1. β-niobium subcarbide, $\mathrm{La_{Nb}}$, dopant: La, 5.56%: HSE06 hybrid DFT electronic DOS in a window of about ±0.4 eV centered on the Fermi energy 0.414 states/eV per atom
2. rhombohedral Ni$_{3}$PdGeSi$_{3}$ [#146]: HSE06 hybrid DFT electronic DOS in a window of about ±0.4 eV centered on the Fermi energy 0.278 states/eV per atom
3. rhombohedral Sn$_{2}$Ir$_{3}$Sc$_{2}$ [#160]: HSE06 hybrid DFT electronic DOS in a window of about ±0.4 eV centered on the Fermi energy 0.275 states/eV per atom
4. triclinic CdHf$_{5}$Si$_{4}$ [#1], near configuration: r2SCAN meta-GGA electronic DOS in a window of about ±0.4 eV centered on the Fermi energy 0.453 states/eV per atom
5. Ni8Ga2Sb [C2/m]: r2SCAN meta-GGA electronic DOS in a window of about ±0.4 eV centered on the Fermi energy 0.877 states/eV per atom
6. Li3LaAg4 [C2/m]: r2SCAN meta-GGA electronic DOS in a window of about ±0.4 eV centered on the Fermi energy 0.415 states/eV per atom
7. tetragonal Ga$_{4}$Pt$_{3}$IrLa$_{2}$ [#115], $\mathrm{Ga_{i}}$[0], simulation box of 30 atoms: DFT (PBEsol) electronic DOS in a window of about ±0.4 eV centered on the Fermi energy 0.511 states/eV per atom
8. rhombohedral Cu$_{2}$NiSr [#160]: HSE06 hybrid DFT electronic DOS in a window of about ±0.4 eV centered on the Fermi energy 0.352 states/eV per atom
9. Pd5Sn [R32]: HSE06 hybrid DFT electronic DOS in a window of about ±0.4 eV centered on the Fermi energy 0.458 states/eV per atom
10. monoclinic TiY$_{5}$N$_{6}$ [#12], $\mathrm{P_{N}}$ (site 1 of 2), 1 out of 18: r2SCAN+D3(BJ) electronic DOS in a window of about ±0.4 eV centered on the Fermi energy 0.172 states/eV per atom
11. rhombohedral ordered Ge$_{0.75}$Si$_{0.25}$ [#148], $\mathrm{V_{Si}}$[0], simulation box of 64 atoms: GFN1-xTB (tight binding) electronic DOS in a window of about ±0.4 eV centered on the Fermi energy 0.222 states/eV per atom
12. orthorhombic SnIn$_{3}$Cu$_{4}$ [#25], $\mathrm{Hg_{In}}$ (site 2 of 3), 1 out of 12: AM05 electronic DOS in a window of about ±0.4 eV centered on the Fermi energy 0.311 states/eV per atom
13. hexagonal ordered Ti$_{2}$Sn$_{0.5}$Si$_{0.5}$N [#187], $\mathrm{P_{N}}$, 1 out of 8: DFT-LDA electronic DOS in a window of about ±0.4 eV centered on the Fermi energy 0.614 states/eV per atom
14. Zr2S3Te [C2/m], Sb substituting for S (site 2 of 3), 1 in 18: rVV10 electronic DOS in a window of about ±0.4 eV centered on the Fermi energy 0.229 states/eV per atom
15. BaLaCuO4 [I4mm]: vdW-DF3-opt2 electronic DOS in a window of about ±0.4 eV centered on the Fermi energy 0.270 states/eV per atom
16. triclinic ReNbS$_{4}$ [#2]: HSE06+D3(BJ) electronic DOS in a window of about ±0.4 eV centered on the Fermi energy 0.143 states/eV per atom
17. monoclinic La$_{8}$Sb$_{3}$As$_{2}$S$_{3}$ [#12]: HSE06 hybrid DFT electronic DOS in a window of about ±0.4 eV centered on the Fermi energy 0.301 states/eV per atom, G$_{H}$ 40.24 GPa, VRH-averaged elastic modulus E 100.6 GPa, alloy formation enthalpy from the R$\bar{3}$m parent compounds La$_{8}$As$_{5}$S$_{3}$ and La$_{8}$Sb$_{5}$S$_{3}$ 30.69 meV per atom, ν (Hill average) 0.250, speed of sound (longitudinal, polycrystalline) 4.501 km/s
18. SrZn2Al6 [P4/mmm], Eu substituting for Sr, 1 in 4: r2SCAN meta-GGA electronic DOS in a window of about ±0.4 eV centered on the Fermi energy 0.500 states/eV per atom, DOS spin polarization near E$_{F}$ 22.57 %, net spin magnetic moment per cell 7.174 μ_B, highest spin moment of any atom 6.476 μ_B
19. Ti3VAl2C2 [P-3m1], Ta substituting for Ti (site 3 of 3), 5.56% Ta: DFT (PBEsol) electronic DOS in a window of about ±0.4 eV centered on the Fermi energy 0.450 states/eV per atom
20. MgAgZn2 [I4/mmm], Ga substituting for Zn, 1 in 16: r2SCAN meta-GGA electronic DOS in a window of about ±0.4 eV centered on the Fermi energy 0.261 states/eV per atom
21. rhombohedral RhTi$_{2}$C [#166], $\mathrm{V_{C}}$[0], simulation box of 28 atoms: r2SCAN meta-GGA electronic DOS in a window of about ±0.4 eV centered on the Fermi energy 0.688 states/eV per atom
22. tetragonal ZnLa$_{2}$N$_{2}$ [#139], $\mathrm{C_{N}}$, 1 out of 10: r2SCAN meta-GGA (remark: doubtful: the cells may differ in a second way, such as a distortion that only some of them made, so their differences needn't come from the stated change) electronic DOS in a window of about ±0.4 eV centered on the Fermi energy 0.265 states/eV per atom
23. tetragonal CuZr$_{4}$As [#124], $\mathrm{Au_{Cu}}$, 1 out of 4: DFT (PBEsol) electronic DOS in a window of about ±0.4 eV centered on the Fermi energy 0.863 states/eV per atom
24. tetragonal AgMg$_{2}$Ca$_{3}$ [#123], $\mathrm{V_{Ca}}$[0] (13-fold site), simulation box of 24 atoms: optB88-vdW electronic DOS in a window of about ±0.4 eV centered on the Fermi energy 0.763 states/eV per atom
25. Mn6Al11Tl [Amm2], middle pair: HSE06 hybrid DFT (remark: not the ground state) electronic DOS in a window of about ±0.4 eV centered on the Fermi energy 0.401 states/eV per atom, DOS spin polarization near E$_{F}$ -24.10 %, net spin magnetic moment per cell 38.06 μ_B, highest spin moment of any atom 3.728 μ_B
26. orthorhombic V$_{2}$HfP [#63]: DFT-LDA electronic DOS in a window of about ±0.4 eV centered on the Fermi energy 0.605 states/eV per atom
27. Cr3Si-type PtTa$_{3}$: HSE06 hybrid DFT electronic DOS in a window of about ±0.4 eV centered on the Fermi energy 0.733 states/eV per atom
28. Co17NiP9 [Cm]: optB88-vdW electronic DOS in a window of about ±0.4 eV centered on the Fermi energy 0.937 states/eV per atom, DOS spin polarization near E$_{F}$ -43.99 %, highest spin moment of any atom 0.883 μ_B
29. rhombohedral Hf$_{6}$C$_{5}$ [#166]: r2SCAN+SOC electronic DOS in a window of about ±0.4 eV centered on the Fermi energy 0.401 states/eV per atom
30. tetragonal Al$_{2}$Ni$_{3}$PdHf$_{2}$ [#115]: DFT-LDA electronic DOS in a window of about ±0.4 eV centered on the Fermi energy 0.639 states/eV per atom
31. tetragonal Zn$_{4}$Rh$_{3}$Mn [#123], $\mathrm{V_{Rh}}$[0] (8-fold site), simulation box of 32 atoms: r2SCAN meta-GGA electronic DOS in a window of about ±0.4 eV centered on the Fermi energy 0.399 states/eV per atom, DOS spin polarization near E$_{F}$ -18.17 %, net spin magnetic moment per cell 16.44 μ_B, highest spin moment of any atom 3.997 μ_B
32. trigonal Ti$_{6}$NO$_{2}$ [#162], $\mathrm{B_{i}}$[0], simulation box of 27 atoms: SCAN+rVV10 electronic DOS in a window of about ±0.4 eV centered on the Fermi energy 0.516 states/eV per atom